Simulation summary

Crystal	Space group	System	Method	Relative volume change [%]
As2BiCd3N	P-6m2	at 6 gigapascals	r2SCAN	-8.123